hexagonal BiCa2Li2Sb [P-6m2]; DFT-r2SCAN; r2SCAN gap without SOC: 0.60 eV
orthorhombic BiTe2Y3 [Immm]; r2SCAN+rVV10; rigidity modulus: 32.6 GPa; modulus of elasticity: 83.8 GPa; Poisson ratio (ν): 0.29; ρ_calc: 6.82 g/cm³; bulk modulus −V(∂P/∂V): 65.4 GPa; elastic anisotropy (universal index): 2.9
AgNi(SO4)2 [P-1]; r2SCAN+U; number of electrons in occupied 4d states per Ag atom: 9.5; barycentre of the filled part of the Ag 4d band referenced to the valence band edge E_v: -2.43 eV; number of electrons in occupied 3d states per Ni atom: 8.2; barycentre of the filled part of the Ni 3d band referenced to the valence band edge E_v: -2.46 eV; number of electrons in occupied 3p states per S atom: 1.2; barycentre of the filled part of the S 3p band referenced to the valence band edge E_v: -6.45 eV
tetragonal Cl6Fr2V [I4/mmm]; r2SCAN+U+rVV10; electric field gradient (EFG) V_zz at francium nuclei: -3.32 ×10²¹ V/m²; Fr quadrupolar asymmetry parameter η_Q: 0.39; electric field gradient (EFG) V_zz at vanadium nuclei: 9.78 ×10²¹ V/m²; V quadrupolar asymmetry parameter η_Q: 0.07; magnitude of C_Q(V): 12.3 MHz; highest-frequency V NQR line: 2.63 MHz
orthorhombic Ac3Se2Si [Immm]; r2SCAN+rVV10; mean imaginary dielectric constant ε₂ due to interband transitions at wavelengths of 800 to 2500 nm: 3.4
orthorhombic NiPdRh [Pmm2]; DFT-r2SCAN; average Ni Bader charge: 0.21 e; average Rh Bader charge: -0.05 e; average Pd Bader charge: -0.15 e
ZrPtP [P-6m2]; DFT-r2SCAN; mean imaginary dielectric constant ε₂ due to interband transitions at wavelengths of 800 to 2500 nm: 8.3
orthorhombic Br4O3Pr4 [Pmm2]; r2SCAN shifted to the HSE06 gap; long-wavelength refractive index: 2.36; electronic dielectric constant: 5.55; refractive index at 589 nm: 2.71; optical anisotropy Δn in the long-wavelength limit: 0.129; optical birefringence at 589 nm: 0.488; energy at which direct absorption first reaches 1 per micrometre: 1.78 eV